Task: estimate the r2SCAN+rVV10 result for InAl3P4 (P-43m).
Answer: bulk elastic modulus 86 GPa

Task: estimate the r2SCAN+rVV10 result for AsB₂P (I4̄2d).
Answer: bulk elastic modulus 158 GPa

Task: estimate the r2SCAN+rVV10 result for ilmenite-type zinc metatitanate.
Answer: bulk elastic modulus 200 GPa

Task: estimate the r2SCAN+rVV10 result for SiTe (silicon monotelluride) (Cmc2₁).
Answer: bulk elastic modulus 28 GPa

Q: What does DFT (r2SCAN) give for X1-lanthanum monosilicate?
A: The bulk elastic modulus is 101 GPa.

Q: What does DFT (r2SCAN) give for ε-dititanium nitride?
A: The bulk elastic modulus is 217 GPa.

Q: What does r2SCAN+rVV10 give for Zr3Ti2CuBi3 (P63/mcm)?
A: The bulk elastic modulus is 112 GPa.

Q: What does DFT (r2SCAN) give for CN₂Y₆ (C2/m)?
A: The bulk elastic modulus is 76 GPa.

Task: estimate the DFT (r2SCAN) result for Sr₃ZnNb₂O₉ (strontium zinc niobate) (P3̄m1).
Answer: bulk elastic modulus 157 GPa

Task: estimate the DFT (r2SCAN) result for BaN₃W (P2₁/c).
Answer: bulk elastic modulus 66 GPa

Q: What does DFT (r2SCAN) give for wurtzite zinc monoselenide?
A: The bulk elastic modulus is 65 GPa.
Experimentally, ZnSe (zincblende, F-43m) has a bulk modulus of 64.7 GPa (low-temperature limit).

Task: estimate the r2SCAN+rVV10 result for Bi₅La₃Mg (P6₃/mcm).
Answer: bulk elastic modulus 56 GPa

Q: What does DFT (r2SCAN) give for AlIn₂N₃ (Cmc2₁)?
A: The bulk elastic modulus is 162 GPa.

Q: What does DFT (r2SCAN) give for O₇SbY₃ (Cmcm)?
A: The bulk elastic modulus is 170 GPa.

Q: What does r2SCAN+rVV10 give for In₂P₂Sr (P6₃/mmc)?
A: The bulk elastic modulus is 59 GPa.

Task: estimate the DFT (r2SCAN) result for Ba₂Ga₃Ge (Fmmm).
Answer: bulk elastic modulus 45 GPa